Simulation summary

Q: What does PET-MAD-S 1.6 (machine-learned potential) give for the (100) surface of Ba8Ca [I4/mmm] (12.8 Å film)?
A: The surface energy γ is 0.35 J/m2.

Task: estimate the r2SCAN-L result for the (110) TiAu₂Zn₂ surface [Cmcm] (d_slab = 8.2 Å) (remark: doubtful: it includes the strain energy of another functional's geometry).
Answer: surface energy γ 1.26 J/m2

Q: What does vdW-DF-cx give for the (110) TiNbPdZn surface [P4mm] (d_slab = 7.9 Å) (remark: doubtful: it includes the strain energy of another functional's geometry)?
A: The surface energy γ is 2.19 J/m2.

Q: What does DFT (PBEsol) give for the (110) La₄SbSe₂S surface [Imma] (d_slab = 6.1 Å)?
A: The surface energy γ is 0.57 J/m2.

Q: What does SevenNet-0 (machine-learned potential) give for the (010) La₅IrGa₂ surface [Pbam] (d_slab = 6.0 Å)?
A: The surface energy γ is 0.55 J/m2.

Task: estimate the vdW-DF-C09 result for the (112̄0) BaLaAu₂Sn₂ surface [P3̄m1] (d_slab = 4.8 Å) (remark: doubtful: it includes the strain energy of another functional's geometry).
Answer: surface energy γ 1.12 J/m2

Q: What does DFT (LDA) give for the (0001) MnPt₂Al₄ surface [R3̄m] (d_slab = 13.5 Å) (remark: doubtful: it includes the strain energy of another functional's geometry)?
A: The surface energy γ is 1.66 J/m2.

Q: What does r2SCAN+rVV10 give for the (112̄0) Ni₃AuInBi surface [P3m1] (d_slab = 4.4 Å)?
A: The surface energy γ is 1.01 J/m2.

Task: estimate the OFR2 result for the (110) WO₂ surface [Fm3̄m] (d_slab = 3.5 Å) (remark: doubtful: it includes the strain energy of another functional's geometry).
Answer: surface energy γ 1.04 J/m2

Q: What does DFT (PBEsol) give for the (10-11) surface of SrTa2O6 [P-31m] (10.4 Å film)?
A: The surface energy γ is 0.72 J/m2.

Task: estimate the hybrid DFT (HSE06) result for the (112̄0) Ba₂NiGe surface [R3m] (d_slab = 6.4 Å) (remark: doubtful: it includes the strain energy of another functional's geometry).
Answer: surface energy γ 0.52 J/m2

Q: What does PET-OMat-S (machine-learned potential) give for the (100) Sc₄FeRh₃ surface [I4/mmm] (d_slab = 11.2 Å)?
A: The surface energy γ is 1.59 J/m2.

Task: estimate the HISS result for the (100) LaRh₂P₂ surface [P4/nmm] (d_slab = 12.5 Å) (remark: doubtful: it includes the strain energy of another functional's geometry).
Answer: surface energy γ 1.03 J/m2

Q: What does hybrid DFT (HSE06) give for the (010) surface of Rb3LaCl6 [C2/m] (12.0 Å film)?
A: The surface energy γ is 0.14 J/m2.

Task: estimate the r2SCAN+rVV10 result for the (110) V₅Mo₃ surface [P4/mmm] (d_slab = 6.4 Å).
Answer: surface energy γ 3.13 J/m2

Task: estimate the MACE-MPA-0 (machine-learned potential) result for the (001) Ag₂Cu₇ surface [I4/mmm] (d_slab = 15.2 Å).
Answer: surface energy γ 0.73 J/m2

Task: estimate the HISS+SOC result for the (10-10) surface of Cs2PbF6 [P-3m1] (11.1 Å film) (remark: doubtful: it includes the strain energy of another functional's geometry).
Answer: surface energy γ 0.14 J/m2

Q: What does PET-OMat-S (machine-learned potential) give for the (110) KSrRhH₆ surface [F4̄3m] (d_slab = 8.1 Å)?
A: The surface energy γ is 0.35 J/m2.

Q: What does HSE12+SOC give for the (111) surface of NbRh3 [Pm-3m] (11.1 Å film) (remark: doubtful: it includes the strain energy of another functional's geometry)?
A: The surface energy γ is 2.73 J/m2.

Task: estimate the HISS+SOC result for the (100) Ta₃Al₂ surface [P4/mbm] (d_slab = 13.8 Å) (remark: doubtful: it includes the strain energy of another functional's geometry).
Answer: surface energy γ 3.16 J/m2

Q: What does MACE-MPA-0 (machine-learned potential) give for the (100) surface of YRhPO [P4/nmm] (7.8 Å film)?
A: The surface energy γ is 1.05 J/m2.

Task: estimate the r2SCAN+rVV10 result for the (001) CaNiGa₂ surface [Cmcm] (d_slab = 10.3 Å).
Answer: surface energy γ 1.44 J/m2

Q: What does DFT (r2SCAN) give for the (101̄1) VSn surface [P6/mmm] (d_slab = 7.6 Å)?
A: The surface energy γ is 1.75 J/m2.

Task: estimate the DFT (r2SCAN) result for the (112̄0) TiV₃C₂P₂ surface [P3m1] (d_slab = 4.6 Å).
Answer: surface energy γ 2.55 J/m2

Task: estimate the optB88-vdW result for the (101̄0) Y₆MnSn₂ surface [P6̄2m] (d_slab = 20.9 Å) (remark: doubtful: it includes the strain energy of another functional's geometry).
Answer: surface energy γ 1.19 J/m2

Task: estimate the MACE-MPA-0 (machine-learned potential) result for the (001) Ni₂SnAs surface [Pmmn] (d_slab = 13.0 Å).
Answer: surface energy γ 0.86 J/m2

Q: What does hybrid DFT (HSE06) give for the (100) surface of Ba2YO3F [P4/nmm] (8.7 Å film)?
A: The surface energy γ is 0.60 J/m2.

Task: estimate the hybrid DFT (HSE06) result for the (001) LaTiO₃ surface [C2/m] (d_slab = 5.8 Å) (remark: doubtful: it includes the strain energy of another functional's geometry).
Answer: surface energy γ 1.39 J/m2

Q: What does r2SCAN+rVV10 give for the (110) Ta₄Mn surface [I4/m] (d_slab = 15.3 Å)?
A: The surface energy γ is 3.17 J/m2.

Task: estimate the MACE-MPA-0 (machine-learned potential) result for the (101̄0) ZrNi₃Zn₂ surface [P3̄m1] (d_slab = 3.6 Å).
Answer: surface energy γ 1.57 J/m2

Task: estimate the EAM (force field) result for the (110) surface of TaAu4 [I4/mmm] (8.2 Å film).
Answer: surface energy γ 1.13 J/m2

Task: estimate the PET-OMat-S (machine-learned potential) result for the (100) MnNi₂Cu surface [I4/mmm] (d_slab = 3.6 Å).
Answer: surface energy γ 2.06 J/m2